When MnZr(BO3)2 (R-3) is calculated with r2SCAN+U, the antiferromagnetic transition temperature is 1.4 K, the magnetic transition temperature from mean-field theory (MFT) is 2.0 K, the Curie-Weiss temperature θ$_{CW}$ is -4.0 K, the magnon band width is 0.28 meV, the maximum spin-wave velocity is 0.19 km/s and the slowest spin-wave velocity v$_{sw}$ is 0.10 km/s.
We ran r2SCAN+rVV10 on Hg6As2Br2Cl (P-1) and found that its V/N is 27.3 Å³ per atom.
We ran HSE06 hybrid DFT on LiY(CO3)2 (C2/c) and found that its calculated smallest valence-to-conduction band separation at the same k-point is 7.07 eV and its calculated fundamental gap including spin–orbit effects is 6.78 eV.
When Zr$_{11}$Fe$_{4}$Zn$_{9}$ (#65) is calculated with r2SCAN meta-GGA, the plasma energy ħω_p is 2.08 eV, the rms electron group velocity at E$_{F}$ is 2.44 ×10⁵ m/s, the figure of merit ρ$_{0λ}$ is 29.9 ×10⁻¹⁶ Ω m², the lowest plasma frequency ω$_{p}$ is 1.29 eV, the plasma frequency along the direction where it is highest is 2.87 eV and the figure of merit ρλ along the optimal transport axis is 16.6 ×10⁻¹⁶ Ω m².
When CsCuNpSe$_{3}$ (#63) is calculated with r2SCAN+rVV10 shifted to the HSE06 gap, the refractive index in the long-wavelength limit is 2.50, the high-frequency dielectric constant is 6.23, the refractive index at a wavelength of 589 nm is 2.94, the long-wavelength Δn is 0.339, the optical birefringence at 589 nm is 0.683 and the threshold energy for direct absorption of 1 per micrometer is 2.16 eV.
We ran r2SCAN+rVV10 on KGaPaBr$_{6}$ (#163) and found that its minimum protactinium–bromine bond distance d$_{min}$ is 2.81 angstrom, its minimum gallium–bromine bond distance d$_{min}$ is 3.06 angstrom and its minimum potassium–bromine bond distance d$_{min}$ is 3.25 angstrom.
We ran HSE06 hybrid DFT on CeCl₈Fe₂ (C2/m) and found that its max abs(m) in Fe atomic spheres is 3.66 μB, its max abs(m) in Ce atomic spheres is 0.77 μB and its max abs(m) in Cl atomic spheres is 0.13 μB.
We ran r2SCAN meta-GGA on CaHfCu$_{2}$ (#123) and found that its N(E$_{F}$) with SOC is 0.62 per eV per atom and its atomization energy per atom with SOC is 4.04 eV atom⁻¹.
We ran r2SCAN meta-GGA on La2RhAu3 (Pmm2) and found that its bulk resistivity times mean free path along the axis where the product is largest is 31.0 ×10⁻¹⁶ Ω m².
When K$_{4}$BaGe$_{3}$O$_{9}$ (#5) is calculated with r2SCAN shifted to the HSE06 gap, the n at 589 nm along the indicatrix axis 18° from the crystallographic c axis is 1.66, the RI at 589 nm (vibration direction 18° from a) is 1.67 and the refractive index at 589 nm for light polarized along b is 1.67.
We ran r2SCAN meta-GGA on Sr$_{5}$Ca$_{7}$ (#25) and found that its K$_{0}$ is 15 GPa.
We ran r2SCAN meta-GGA on Ti$_{3}$W$_{2}$O$_{12}$ (#60) and found that its minimum titanium–oxygen bond distance d$_{min}$ is 1.76 angstrom and its minimum tungsten–oxygen bond distance d$_{min}$ is 1.86 angstrom.
When Ce$_{5}$Ta$_{2}$O$_{12}$ (#12) is calculated with r2SCAN+U, the distance to the convex hull is 44 meV/atom and the mass per unit volume is 7.20 g/cm3.
When WRhPt (Imm2) is calculated with r2SCAN meta-GGA, the W-5d N(E$_{F}$) per eV per W atom is 0.63, the Rh-4d N(E$_{F}$) per eV per Rh atom is 0.48 and the Pt-5d N(E$_{F}$) per eV per Pt atom is 0.30.
We ran r2SCAN meta-GGA on Ba$_{2}$Au$_{3}$Ga$_{4}$Bi (#115) and found that its average partial charge on barium by Bader partitioning is 1.29 e, its average partial charge on gold by Bader partitioning is -1.07 e, its average partial charge on gallium by Bader partitioning is 0.21 e and its average partial charge on bismuth by Bader partitioning is -0.23 e.
We ran r2SCAN meta-GGA on L10 NiPd (P4/mmm) and found that its V/N is 12.9 Å³ per atom.